{"compound": "PbNi(SeO₃)₂", "space_group": "Cmc2₁, #36", "method": "r²SCAN+U", "sizes of spin moments (with spin-orbit coupling, Ni) [μB]": 1.70}